Computed values

monoclinic HfO$_2$, substitutional aluminum on the hafnium site (AlHf), charge +1, spin 1, about C1 symmetry, nucleus: O with 3 Hf at 2.14 to 2.20 Å, 2.6 Å from the atom with the most spin
functional: HSE06
remark: a lower, rearranged state exists
¹⁷O HFC principal value A$_{ii}$ (lowest in magnitude): 33.6 MHz
intermediate-magnitude principal value of the ¹⁷O hyperfine tensor: 34.2 MHz
¹⁷O HFC principal value A$_{ii}$ (greatest in magnitude): -143 MHz
A$_{iso}$^core(¹⁷O): 50.5 MHz

alpha-Al$_2$O$_3$, vacancy on the oxygen sublattice neighboring substitutional fluorine on the oxygen site (VO–FO), charge 0, spin 1/2, about C1 symmetry, nucleus: O with 4 Al at 1.84 to 1.98 Å, 3.79 Å from the atom with the most spin
functional: HSE06
¹⁷O HFC principal value A$_{ii}$ (lowest in magnitude): -28.8 MHz
intermediate-magnitude principal value of the ¹⁷O hyperfine tensor: -28.9 MHz
¹⁷O HFC principal value A$_{ii}$ (greatest in magnitude): -37.2 MHz
A$_{iso}$^core(¹⁷O): 1.55 MHz

alpha-quartz SiO$_2$, substitutional chromium on the silicon site (CrSi), charge -1, spin 3/2, about C2 symmetry, nucleus: O with 2 Si at 1.60 to 1.63 Å, 3.62 Å from the atom with the most spin, mean of 2 alike
functional: HSE06
¹⁷O HFC principal value A$_{ii}$ (lowest in magnitude): -0.47 MHz
intermediate-magnitude principal value of the ¹⁷O hyperfine tensor: -0.50 MHz
¹⁷O HFC principal value A$_{ii}$ (greatest in magnitude): -1.20 MHz
A$_{iso}$^core(¹⁷O): 0.02 MHz